DFT results

Calculations on La6P5S (C2/m) with DFT-PBEsol yield a density of states within about 0.4 eV of the Fermi level of 0.208 states/eV per atom.
Calculations on a neutral Te vacancy in PdTe (R3m) (30-atom cell) with DFT-r2SCAN yield a density of states within about 0.4 eV of the Fermi level of 0.447 states/eV per atom.